First-principles data

compound; symmetry; case; theory; result; experiment
Pt6TiSm(1 1 2) slab; P4/mmm; slab: large; r2SCAN; "E_ads of OH (r2SCAN) -0.76 eV; E_ads of OOH (r2SCAN) 2.63 eV; r2SCAN adsorption energy difference (OH minus OOH) -3.39 eV"; -
Ba4O3; R-3m; -; rev-vdW-DF2; average volume per atom 26 A^3/atom; -
Ag2GeTeS2; Imm2; -; r2SCAN+rVV10; bulk modulus B 56 GPa; -
Cr3Mo2C2; C2/m; -; r2SCAN; E_form 0.0 eV/atom; -
PtFe5(2 0 1) slab; Cmmm; -; r2SCAN; γ_surf 2.5 J m⁻²; -
Ni4Li3Ge2(0001) slab; P-3m1; -; r2SCAN; vacuum work function 2.6 eV; -
NiTe; R-3m; -; r2SCAN+rVV10; "elastic shear modulus 14 GPa; E-modulus 40 GPa"; -
A15 W(1 1 0) slab; -; -; r2SCAN; γ_surf 3.8 J m⁻²; W (Im-3m): mean surface energy 2.9 J/m²
AlTc2Pa; Fm-3m; -; r2SCAN; magnetization M 0.0 μ_B/atom; -
Mn3Ga2Al2; I4/mmm; -; r2SCAN; "maximum magnetic moment on an individual atom 3.23 μ_B; saturation magnetisation μ_0M_s 0.40 T; unsigned degree of spin polarisation at E_F 13 %; min(E_non-FM) − E_FM -35 meV per magnetic atom"; -
BaCuInS3; Cmcm; -; r2SCAN; "density 5.13 g/cm^3; energy above the convex hull of competing phases 46 meV atom⁻¹; cohesive energy 4.07 eV/atom"; -
PbCa2I6; R-3m; -; r2SCAN+rVV10; bulk modulus B 14 GPa; -